Simulation summary

r2SCAN+SOC run on AlPSe2S2 (P222), holes finished: Seebeck coefficient S at T = 900 K and doping concentration 1e+18 cm⁻³ = 689 μV K⁻¹, Seebeck coefficient S at T = 900 K and doping concentration 1e+19 cm⁻³ = 491 μV K⁻¹, Seebeck coefficient S at T = 900 K and doping concentration 1e+20 cm⁻³ = 294 μV K⁻¹, Seebeck coefficient S at T = 900 K and doping concentration 1e+21 cm⁻³ = 104 μV K⁻¹
HSE06+SOC run on fluorite HfO2, electrons finished: Seebeck coefficient S at T = 900 K and doping concentration 1e+18 cm⁻³ = -733 μV K⁻¹, Seebeck coefficient S at T = 900 K and doping concentration 1e+19 cm⁻³ = -535 μV K⁻¹, Seebeck coefficient S at T = 900 K and doping concentration 1e+20 cm⁻³ = -340 μV K⁻¹, Seebeck coefficient S at T = 900 K and doping concentration 1e+21 cm⁻³ = -168 μV K⁻¹
HSE06+SOC run on trigonal BiAlTeO6 (P-31c), holes finished: Seebeck coefficient S at T = 900 K and doping concentration 1e+18 cm⁻³ = 664 μV K⁻¹, Seebeck coefficient S at T = 900 K and doping concentration 1e+19 cm⁻³ = 466 μV K⁻¹, Seebeck coefficient S at T = 900 K and doping concentration 1e+20 cm⁻³ = 276 μV K⁻¹, Seebeck coefficient S at T = 900 K and doping concentration 1e+21 cm⁻³ = 129 μV K⁻¹
r2SCAN+SOC run on cubic LiSbF4 (P213), electrons finished: Seebeck coefficient S at T = 900 K and doping concentration 1e+18 cm⁻³ = -818 μV K⁻¹, Seebeck coefficient S at T = 900 K and doping concentration 1e+19 cm⁻³ = -620 μV K⁻¹, Seebeck coefficient S at T = 900 K and doping concentration 1e+20 cm⁻³ = -421 μV K⁻¹, Seebeck coefficient S at T = 900 K and doping concentration 1e+21 cm⁻³ = -218 μV K⁻¹
r2SCAN+SOC run on monoclinic Sr2PdZrO6 (strontium palladium zirconium oxide) (P21/c), holes (remark: The undoped crystal's own electrons and holes change the coefficient by 10 μV/K or more up to 10¹⁸ per cm³ at 900 K, and the second set's often at heavier doping and lower temperature too. Those values hang on the gap, and on giving electrons and holes the same relaxation time. r2SCAN usually makes a gap too narrow. HSE06 gives these bands a gap of 2.92 eV) finished: Seebeck coefficient S at T = 900 K and doping concentration 1e+18 cm⁻³ = 840 μV K⁻¹, Seebeck coefficient S at T = 900 K and doping concentration 1e+19 cm⁻³ = 669 μV K⁻¹, Seebeck coefficient S at T = 900 K and doping concentration 1e+20 cm⁻³ = 471 μV K⁻¹, Seebeck coefficient S at T = 900 K and doping concentration 1e+21 cm⁻³ = 272 μV K⁻¹
r2SCAN+SOC run on tetragonal HfSiO4 (I41/amd), holes finished: Seebeck coefficient S at T = 900 K and doping concentration 1e+18 cm⁻³ = 819 μV K⁻¹, Seebeck coefficient S at T = 900 K and doping concentration 1e+19 cm⁻³ = 621 μV K⁻¹, Seebeck coefficient S at T = 900 K and doping concentration 1e+20 cm⁻³ = 424 μV K⁻¹, Seebeck coefficient S at T = 900 K and doping concentration 1e+21 cm⁻³ = 239 μV K⁻¹
HSE06+SOC run on Cu2HgSnTe3S (Cm), electrons finished: Seebeck coefficient S at T = 900 K and doping concentration 1e+18 cm⁻³ = -133 μV K⁻¹, Seebeck coefficient S at T = 900 K and doping concentration 1e+19 cm⁻³ = -204 μV K⁻¹, Seebeck coefficient S at T = 900 K and doping concentration 1e+20 cm⁻³ = -116 μV K⁻¹
HSE06+SOC run on orthorhombic Ag3(NO3)2(N3) (Cmc21), electrons finished: Seebeck coefficient S at T = 900 K and doping concentration 1e+18 cm⁻³ = -764 μV K⁻¹, Seebeck coefficient S at T = 900 K and doping concentration 1e+19 cm⁻³ = -565 μV K⁻¹, Seebeck coefficient S at T = 900 K and doping concentration 1e+20 cm⁻³ = -366 μV K⁻¹, Seebeck coefficient S at T = 900 K and doping concentration 1e+21 cm⁻³ = -166 μV K⁻¹
r2SCAN+SOC run on monoclinic Tl2Se3 (thallium selenide) (C2/c), electrons (remark: The undoped crystal's own electrons and holes change the coefficient by 10 μV/K or more up to 10¹⁸ per cm³ at 900 K, and the second set's often at heavier doping and lower temperature too. Those values hang on the gap, and on giving electrons and holes the same relaxation time. r2SCAN usually makes a gap too narrow. HSE06 gives these bands a gap of 0.97 eV) finished: Seebeck coefficient S at T = 900 K and doping concentration 1e+18 cm⁻³ = -410 μV K⁻¹, Seebeck coefficient S at T = 900 K and doping concentration 1e+19 cm⁻³ = -408 μV K⁻¹, Seebeck coefficient S at T = 900 K and doping concentration 1e+20 cm⁻³ = -237 μV K⁻¹, Seebeck coefficient S at T = 900 K and doping concentration 1e+21 cm⁻³ = -98 μV K⁻¹
r2SCAN+SOC run on hexagonal Pr-Cu-Sn compound PrCuSn (P63/mmc), electrons (remark: The undoped crystal's own electrons and holes change the coefficient by 10 μV/K or more up to 10²¹ per cm³ at 300 K, up to 10²¹ at 600 K and up to 10²¹ at 900 K, and the second set's often at heavier doping and lower temperature too. Those values hang on the overlap, and on giving electrons and holes the same relaxation time. r2SCAN can close a real gap. In the DFT code and without spin-orbit coupling, HSE06 gives these bands no gap) finished: Seebeck coefficient S at T = 900 K and doping concentration 1e+18 cm⁻³ = -21 μV K⁻¹, Seebeck coefficient S at T = 900 K and doping concentration 1e+19 cm⁻³ = -21 μV K⁻¹, Seebeck coefficient S at T = 900 K and doping concentration 1e+20 cm⁻³ = -22 μV K⁻¹, Seebeck coefficient S at T = 900 K and doping concentration 1e+21 cm⁻³ = -28 μV K⁻¹
r2SCAN+SOC run on Ag4Bi2O5 (Pnna), holes finished: Seebeck coefficient S at T = 900 K and doping concentration 1e+18 cm⁻³ = 801 μV K⁻¹, Seebeck coefficient S at T = 900 K and doping concentration 1e+19 cm⁻³ = 602 μV K⁻¹, Seebeck coefficient S at T = 900 K and doping concentration 1e+20 cm⁻³ = 404 μV K⁻¹, Seebeck coefficient S at T = 900 K and doping concentration 1e+21 cm⁻³ = 207 μV K⁻¹
r2SCAN+SOC run on monoclinic Bi10Mo3O24 (bismuth molybdenum oxide) (C2), holes (remark: The holes are so heavy that they may hop rather than move in bands, which the calculation assumes) finished: Seebeck coefficient S at T = 900 K and doping concentration 1e+18 cm⁻³ = 819 μV K⁻¹, Seebeck coefficient S at T = 900 K and doping concentration 1e+19 cm⁻³ = 620 μV K⁻¹, Seebeck coefficient S at T = 900 K and doping concentration 1e+20 cm⁻³ = 422 μV K⁻¹, Seebeck coefficient S at T = 900 K and doping concentration 1e+21 cm⁻³ = 224 μV K⁻¹